According to r2SCAN+D3(BJ), AlS [Cmcm] (on the lattice of GaS) (remark: doubtful) has a mean electron mass of 0.51 electron masses.